[DFT-HSE06] tetragonal Ag₂MgSiSe₄ [I-42m, no. 121]: calculated min. direct gap = 1.83 eV
[DFT-r2SCAN] W15CrRh48 [Fmm2]: density = 14.34 g cm⁻³, energy relative to competing phases = 0 meV per atom, cohesive energy per atom = 6.27 eV atom⁻¹, D(EF) = 0.76 per eV per atom
[DFT-r2SCAN] trigonal ordered Mg₀.₂Zn₀.₈O [P3m1, no. 156]: density = 5.14 g cm⁻³, energy relative to competing phases = 22 meV per atom, cohesive energy per atom = 4.06 eV atom⁻¹
[r2SCANh] monoclinic Mg₄Ti₅SnO₁₆ [Cm, no. 8]: volume per atom = 11.0 A^3/atom
[DFT-r2SCAN] triclinic BaGe₇P₁₀ [P1, no. 1]: r2SCAN electronic dielectric constant = 11.55
[r2SCANh] tetragonal MnGa₂S₄ [I-4, no. 82]: largest local moment = 4.30 Bohr magnetons, Js = 0.00 T, E(lowest non-FM order) − E(FM) = -4 meV per magnetic atom
[RPBE] tetragonal BaPdIn₂Sn [I4mm, no. 107], (112) slab: hydrogen adsorption energy calculated with the RPBE functional = 0.03 eV, RPBE Ead(OH) = -0.48 eV, ΔE(*H) − ΔE(*OH) (GGA-RPBE) = 0.51 eV
[r2SCAN+rVV10] tetragonal LiRhSn₄ [I4/mcm, no. 140]: modulus of rigidity = 51 GPa, tensile modulus = 124 GPa